Task: estimate the scalar-relativistic CCSD(T) result for an isolated pair of neutral Rb and Pb atoms (lowest electronic state found, head-on collision, by centre-of-mass energy) (remark: not checked against measurements).
Answer: minimum interatomic separation R$_{min}$ in a collision at 300 eV 0.985 Å, minimum interatomic separation R$_{min}$ in a collision at 1000 eV 0.729 Å and minimum interatomic separation R$_{min}$ in a collision at 3000 eV 0.528 Å

Q: What does detailed balance with unit sticking on RPBE//rev-vdW-DF2 give for the Al(CH$_{3}$)$_{3}$ adsorbate on the Al/Ir-terminated IrAl(110) facet (remark: the same calculation in rev-vdW-DF2 missed its lab check on binding energies; a bond is so stretched that an adsorbate may be little more than its pieces; some starts fell apart, so it may be short-lived)?
A: The log10(k$_{d}$/s⁻¹) for desorption at 200 °C is 10.0, the log10(k$_{d}$/s⁻¹) for desorption at 300 °C is 11.3 and the log10(k$_{d}$/s⁻¹) for desorption at 400 °C is 12.1.

Task: estimate the HSE06 on r2SCAN+rVV10 geometries result for ZrO$_{2}$:Y (Pca2₁, 6.25% cation-site substitution, 1.56% of O sites vacant for charge balance) ((111) film at -3% biaxial strain, one quasi-random Zr30Y2O63 cell, uniform polarization reversal through the tetragonal structure).
Answer: computed VBM–CBM gap (at the transition state) 5.1 eV

Task: estimate the HISS result for arsenic replacing oxygen in β-gallium(III) oxide (on the O site with 3 Ga neighbours at a mean 1.91 Å, net spin 1 μB at charge +2 and 0 μB at charge +1, in a metastable form at charge +1) (remark: one charge is never the lowest (negative U); the host also self-traps holes; such values missed their lab check).
Answer: vertical emission energy for radiative hole capture at charge state +1 1.58 eV and vertical photoionization energy for hole emission from charge state +2 4.01 eV

Q: What does RPBE//r2SCAN+rVV10 give for the reaction H* + H* → H2(g) (recombinative desorption) at two top atoms that surface each other across a trough (Ge-H and Ge-H) on Si(110):H (1.25 nm² cell) (remark: not checked against measurements)?
A: The net reaction energy to the desorbed, separated products is 1.42 eV, the reaction energy to the adsorbed products, before desorption is 1.42 eV and the desorption energy of the gaseous product is -0.01 eV.

Q: What does RPBE//r2SCAN+rVV10 give for the reaction Pt(MeCp)Me3 → C9H15Pt* + H* (dissociative adsorption) on pristine Ru(0001) surface (1.01 nm² cell) (remark: r2SCAN+rVV10 missed its lab check on barriers)?
A: The E$_{a}$ (relative to the adsorbed state) is 0.26 eV, the relative energy of the transition state (zero = separated reactants) is 0.88 eV, the reverse barrier is 0.69 eV and the maximum uphill energy along the reaction pathway, from any state to any later one is 0.88 eV.

Q: What does PBE0-D3(BJ)/SMD//B3LYP-D4 give for the aqueous oxidation of the Si-Ge bond of SiH(GeH3)(SiH3)-GeH3 (a cluster model of SiGe) by H2O2 (3 further explicit waters, etchant at 1 mol/L, multistep oxidation) (remark: this method missed its lab check; ωB97M-V's barriers for Ge and SiGe are far above those from measured etch rates)?
A: The largest free energy barrier at 25 °C measured from the reactants or any preceding minimum is 123.6 kJ/mol and the log10 of the Eyring rate constant per bond (s⁻¹) at 25 °C and 1 M etchant is -8.9.

Task: estimate the transition-state theory on optB88-vdW//r2SCAN+rVV10 result for the reaction O-H* + hexyne → O-(hexyne·H)* (hexyne = 3-hexyne) on amorphous Ta$_{2}$O$_{5}$ film surface with an areal OH density of 4.7/nm² (1.27 nm² cell, gas at 10 Pa) (remark: r2SCAN+rVV10 missed its lab check on sticking probabilities; a lower path may exist; one patch of a glass that a learned potential made; the saddle may be that of another motion; the slab has a lower form).
Answer: log10 of the site-normalised net rate (s⁻¹) at 150 °C, parallel reactions not considered -5.6, log10 of the site-normalised net rate (s⁻¹) at 250 °C, parallel reactions not considered -4.8, log10 of the site-normalised net rate (s⁻¹) at 350 °C, parallel reactions not considered -4.2 and log10 of the site-normalised net rate (s⁻¹) at 450 °C, parallel reactions not considered -3.8